{"formula": "gas-phase reaction e + WI₅ → WI₄ + I⁺ + 2e", "xc": "r2SCAN-D4//ωB97X-D3(BJ)", "remark": "not checked against measurements; includes a large, rough spin-orbit shift", "thermochemical threshold energy at 0 K [eV]": 11.55}
{"formula": "gas-phase electron-impact dissociative ionization RuO₂(OH) + e⁻ → OH⁺ + RuO₂ + 2e⁻", "xc": "r2SCAN-D4//ωB97X-D3(BJ)", "remark": "not checked against measurements", "thermochemical threshold energy at 0 K [eV]": 16.77}
{"formula": "gas-phase dissociative electron attachment e⁻ + BCl(OtBu) → BCl⁻ + OtBu", "xc": "CCSD(T)//ωB97X-D3(BJ)", "remark": "not checked against measurements", "thermochemical threshold energy at 0 K [eV]": 4.25}
{"formula": "gas-phase dissociative electron attachment e⁻ + SnMe3(acac) → SnMe2(acac) + CH3⁻", "case": "acac: acetylacetonato", "xc": "PBE0-D3(BJ)//ωB97X-D3(BJ)", "remark": "not checked against measurements", "thermochemical threshold energy at 0 K [eV]": 2.78}
{"formula": "gas-phase dissociative ionization e⁻ + Ru(C6H6)(cod) → Ru(C6H6) + cod⁺ + 2 e⁻", "case": "cod: 1,5-cyclooctadiene", "xc": "B2GP-PLYP-D3(BJ)//ωB97X-D3(BJ)", "remark": "not checked against measurements; the double hybrid and the other functionals disagree", "thermochemical threshold energy at 0 K [eV]": 12.70}
{"formula": "gas-phase reaction e + GeBr₃ → GeBr₂ + Br⁺ + 2e", "xc": "CCSD(T)//ωB97X-D3(BJ)", "remark": "not checked against measurements", "thermochemical threshold energy at 0 K [eV]": 13.09}
{"formula": "gas-phase ion-pair formation e⁻ + Mg(OMe)2 → Mg(OMe)⁺ + OCH3⁻ + e⁻", "xc": "CCSD(T)//ωB97X-D3(BJ)", "remark": "not checked against measurements", "thermochemical threshold energy at 0 K [eV]": 9.95}
{"formula": "non-resonant production of the fragment ion pair Mg⁺ + SH⁻ by electron impact on gaseous Mg(SH)", "xc": "B2GP-PLYP-D3(BJ)//ωB97X-D3(BJ)", "remark": "not checked against measurements", "thermochemical threshold energy at 0 K [eV]": 7.37}
{"formula": "the gas-phase dissociative ionization e⁻ + InCl3(NCMe) → InCl3 + MeCN⁺ + 2 e⁻", "case": "NCMe: acetonitrile", "xc": "PBE0-D3(BJ)//ωB97X-D3(BJ)", "remark": "not checked against measurements", "thermochemical threshold energy at 0 K [eV]": 12.70}
{"formula": "Pt(CO)₂⁺ + NH₃ + 2e⁻ channel in electron ionization of gas-phase Pt(CO)₂(NH₃)", "xc": "CCSD(T)//ωB97X-D3(BJ)", "remark": "not checked against measurements", "thermochemical threshold energy at 0 K [eV]": 9.47}
{"formula": "the gas-phase ion-pair formation e⁻ + Sn(OMe)2 → Sn(OMe)⁺ + OCH3⁻ + e⁻", "xc": "CCSD(T)//ωB97X-D3(BJ)", "remark": "not checked against measurements", "thermochemical threshold energy at 0 K [eV]": 8.49}
{"formula": "gas-phase dissociative ionization e⁻ + BMe2(OMe) → BMe2 + OCH3⁺ (rearranged) + 2 e⁻", "xc": "B2GP-PLYP-D3(BJ)//ωB97X-D3(BJ)", "remark": "not checked against measurements", "thermochemical threshold energy at 0 K [eV]": 12.98}